triclinic Sr2GeAsSb(100) slab in P-1, film thickness 13.5 Å / rVV10 (remark: doubtful: it includes the strain energy of another functional's geometry) / surface energy σ 0.58 J m⁻²